DFT results

Si2P2O [#36]
functional: PET-MAD-S 1.6 (machine-learned potential)
lowest q = 0 optical phonon frequency ν_opt (minus sign if imaginary): 105.3 cm^-1
lattice thermal conductivity (κ_xx + κ_yy + κ_zz)/3 at 300 K: 31.94 W/mK
mean phonon thermal conductivity κ_ph at 300 K, excluding phonon-isotope scattering: 32.19 W/mK

rutile SnO2 [#136], +0.5% uniaxial strain along [001]
functional: rigid-ion Morse (force field)
remark: without LO-TO splitting
ω_max(Γ): 856 cm^-1
expt.: unstrained SnO2 (rutile, P42/mnm): highest zone-centre phonon 782 cm⁻¹ (single crystal, B2g)

zinc-blende MgSe
functional: GGA-PBEsol
formation energy from the elements: -1.21 eV atom⁻¹
expt.: MgSe (phase not stated): formation enthalpy -272.9 kJ/mol, or -1.414 eV/atom

PtCu3 [Pm-3m], +0.75% biaxial strain in the (111) plane
functional: MEAM (force field)
volume per atom: 12.8 Å³ per atom

In2GaP2As [#119]
functional: PET-MAD-S 1.6 (machine-learned potential)
volume per atom: 24.6 Å³ per atom

zinc-blende BP, +2.4% biaxial strain in the (001) plane
functional: PBEsol+D3(BJ)
computed energy gap: 0.61 eV
expt.: unstrained BP (adamantine, F-43m): band gap 2.0 eV (300 K)

TiNiSi [F-43m], +2.4% uniaxial strain along [001], other dimensions held
functional: PET-OMat-S (machine-learned potential)
strain energy per atom: 6.578 meV atom⁻¹
σ_uniaxial (tensile > 0): 6.005 GPa

PbCl2 [Fm-3m], on the lattice of BaCl2
functional: GW (G0W0 from LDA)
computed lowest direct band-gap energy E_dir: 5.101 eV
expt.: unstrained PbCl2 (orthorhombic, Pnma): band gap 4.88 eV (298 K)